optB88-vdW//rev-vdW-DF2 predicts that Ni3Si2 [Cmcm] has a harmonic enthalpy of formation at 298 K of -0.431 eV/atom.

optB88-vdW//rev-vdW-DF2 predicts that alpha-WB [I41/amd] (remark: not checked against measurements) has a harmonic enthalpy of formation at 298 K of -0.317 eV/atom.

r2SCAN+rVV10//rev-vdW-DF2 predicts that cementite-type Pd<sub>3</sub>P (remark: not checked against measurements; counts from a falsely ferromagnetic state of an element) has a harmonic enthalpy of formation at 298 K (from solid Pd and black phosphorus) of -0.512 eV/atom.

optB88-vdW//rev-vdW-DF2 gives Nb<sub>3</sub>I<sub>8</sub> [R-3m] (remark: not checked against measurements; open d shells are described poorly without a U) a harmonic enthalpy of formation at 298 K (from solid Nb and I2 gas at 1 bar) of -0.878 eV/atom.

RPBE//rev-vdW-DF2 gives ScZn<sub>2</sub> [P6<sub>3</sub>/mmc] (remark: not checked against measurements) a harmonic enthalpy of formation at 298 K of -0.329 eV/atom.

rev-vdW-DF2 gives Hf2Al [I4/mcm] a harmonic enthalpy of formation at 298 K of -0.255 eV/atom.

RPBE//rev-vdW-DF2 predicts that WO<sub>2</sub>Cl<sub>2</sub> [Pmc2<sub>1</sub>] (remark: not checked against measurements; has imaginary modes) has a harmonic enthalpy of formation at 298 K (from solid W and O2 gas at 1 bar and Cl2 gas at 1 bar) of -1.523 eV/atom.

r2SCAN+rVV10//rev-vdW-DF2 gives Ir<sub>3</sub>Si<sub>4</sub> [Pnma] a harmonic enthalpy of formation at 298 K of -0.696 eV/atom.

r2SCAN+rVV10//rev-vdW-DF2 predicts that orthorhombic Ni<sub>2</sub>Si has a harmonic enthalpy of formation at 298 K of -0.538 eV/atom.

RPBE//rev-vdW-DF2 gives fluorite-type NbH<sub>2</sub> [Fm-3m] (remark: not checked against measurements) a harmonic enthalpy of formation at 298 K (from solid Nb and H2 gas at 1 bar) of -0.118 eV/atom.

r2SCAN+rVV10//rev-vdW-DF2 predicts that V<sub>3</sub>B<sub>2</sub> [P4/mbm] (remark: not checked against measurements) has a harmonic enthalpy of formation at 298 K of -0.811 eV/atom.

r2SCAN+rVV10//rev-vdW-DF2 predicts that Ni2Zn11 [I-43m] (remark: not checked against measurements) has a harmonic enthalpy of formation at 298 K of -0.171 eV/atom.

r2SCAN+rVV10//rev-vdW-DF2 gives Ta<sub>3</sub>N<sub>5</sub> [Cmcm] (remark: not checked against measurements) a harmonic enthalpy of formation at 298 K (from solid Ta and N2 gas at 1 bar) of -1.308 eV/atom.

optB88-vdW//rev-vdW-DF2 predicts that VAl<sub>10</sub> [Fd-3m] has a harmonic enthalpy of formation at 298 K of -0.116 eV/atom.

rev-vdW-DF2 predicts that MoSi2-type Ti<sub>2</sub>Zn (remark: not checked against measurements) has a harmonic enthalpy of formation at 298 K of -0.164 eV/atom.

optB88-vdW//rev-vdW-DF2 predicts that WC-type RuB (remark: not checked against measurements) has a harmonic enthalpy of formation at 298 K of -0.303 eV/atom.